According to HSE06, Li on Ga's site next to a vacancy of O in beta-Ga2O3 in C2/m (charge +2, spin 1, on the Ga site with 4 O at a mean 1.84 Å and the O site with 3 Ga at a mean 1.91 Å, about Cs symmetry, nucleus: Ga with 4 O at 1.83 to 1.89 Å, 1.89 Å from the atom with the most spin, mean of 2 alike) (remark: the isotropic part lacks core polarization) has a smallest-magnitude principal value of the ⁶⁹Ga hyperfine tensor of -35.2 MHz, a ⁶⁹Ga A-tensor eigenvalue of intermediate magnitude of -36.5 MHz and a ⁶⁹Ga A-tensor eigenvalue of largest magnitude of -37.5 MHz.

At the HSE06 level, the gallium-magnesium pair (GaAl–MgAl) in θ-aluminum(III) oxide (charge 0, spin 1/2, on the Al site with 4 O at a mean 1.77 Å and the Al site with 6 O at a mean 1.93 Å, about C1 symmetry, nucleus: Ga with 4 O at 1.82 to 1.84 Å, part of the defect, 4.23 Å from the atom with the most spin) (remark: HSE06, which gave the structure, may spread the hole too far; the isotropic part lacks core polarization) shows a smallest-magnitude principal value of the ⁶⁹Ga hyperfine tensor of -2.76 MHz, a ⁶⁹Ga A-tensor eigenvalue of intermediate magnitude of -3.33 MHz and a ⁶⁹Ga A-tensor eigenvalue of largest magnitude of -3.55 MHz.

According to HSE06, the aluminum-boron pair (AlGa–BGa) in gallium mononitride (charge +1, spin 1/2, about Cs symmetry, nucleus: Ga with 4 N at 1.93 to 2.05 Å, 5.21 Å from the atom with the most spin) (remark: the isotropic part lacks core polarization) has a smallest-magnitude principal value of the ⁶⁹Ga hyperfine tensor of -4.65 MHz, a ⁶⁹Ga A-tensor eigenvalue of intermediate magnitude of -8.34 MHz and a ⁶⁹Ga A-tensor eigenvalue of largest magnitude of -8.40 MHz.

At the HSE06 level, the cadmium-oxygen pair (CdGa–OP) in gallium monophosphide (charge -1, spin 1/2, about C3v symmetry, nucleus: Ga with 4 P at 2.36 to 2.37 Å, 3.99 Å from the atom with the most spin, mean of 3 alike) (remark: this charge is never the stable one; probably depends on the cell's size; rough, as it's sensitive to the k-mesh; the isotropic part lacks core polarization) shows a smallest-magnitude principal value of the ⁶⁹Ga hyperfine tensor of 31.7 MHz, a ⁶⁹Ga A-tensor eigenvalue of intermediate magnitude of 32.4 MHz and a ⁶⁹Ga A-tensor eigenvalue of largest magnitude of 36.5 MHz.